{"compound": "CaLaSi4", "space_group": "I-4m2", "method": "phonons alone in r2SCAN, at 300 K", "electron MFP at 300 K from r²SCAN [nm]": 7.7}